First-principles data

Formula; Functional; Remark; Energy relative to the free atom (held at the neck of the widest channel) [eV]
one N atom on free-standing graphene with a six-atom hole (one ring) whose 6 rim atoms are replaced by N; r2SCAN+rVV10; "not checked against measurements; roughly relaxed, and needn't be a minimum or a saddle"; 0.09